DFT results

crystal	symmetry	system	functional	remark	result
PtBr2I2	Cmmm	-	HSE06+D3(BJ)	-	calculated electronic band gap 0.99 eV
HfSiC2	P63mc	-	B3LYP	-	calculated electronic band gap 2.22 eV
Ti5Te4	I4/m	-	PBEsol	-	electronic density of states near the Fermi level (within about 0.2 eV) 0.740 states/eV per atom
HfPdSb	P-62m	+0.5% biaxial strain in the (0001) plane	r²SCAN	-	calculated electronic band gap 0.00 eV
Sr2PbS3	Immm	-	PBEsol	-	direction-averaged hole mass mh (harmonic mean) 0.418 mₑ; modulus of rigidity (Hill average) 31.90 GPa; Young's modulus (Voigt–Reuss–Hill average) 80.32 GPa; largest normal-mode wavenumber at the simulation cell's Brillouin-zone center 228.1 cm^-1; Poisson's ratio (Hill) 0.259; longitudinal wave velocity of the polycrystalline aggregate 4.418 km/s
Cu4Ge2Se3S3	Pmm2	Pmm2 order with 56% unlike pairs	SCAN	doubtful: it includes the strain energy of another functional's geometry	E_form -0.33 eV atom⁻¹
TiAgCuAl	F-43m	cell parameters taken from ScAgCuAl	r²SCAN	-	electronic density of states near the Fermi level (within about 0.2 eV) 0.491 states/eV per atom; Fermi-surface average of vF 4.460 10⁵ m/s; modulus of rigidity (Hill average) 30.41 GPa; Young's modulus (Voigt–Reuss–Hill average) 82.24 GPa; second-order elastic constant C11 106.0 GPa; second-order elastic constant C12 86.26 GPa
tetragonal strontium nickel tungstate	-	-	mBJ	doubtful	direction-averaged hole mass mh (harmonic mean) 0.787 mₑ
TaNi6Si	P4/mmm	-	r²SCAN-L	doubtful: it includes the strain energy of another functional's geometry	E_form -0.34 eV atom⁻¹
Co3Cu3Sn2	Pm	-	PBEsol	-	E_form 0.04 eV atom⁻¹
TiPd6Ge6	P6/mmm	-	PET-OMat-S (machine-learned potential)	without LO-TO splitting	ω_max(Γ) 277 cm^-1
Ti5MoCo4	P4/mmm	biaxial ε∥ = +2.25%, (001) plane	PBEsol	-	electronic density of states near the Fermi level (within about 0.2 eV) 1.027 states/eV per atom; strain-induced change in total energy 13.22 meV/atom; mean biaxial stress (tension positive) 7.516 GPa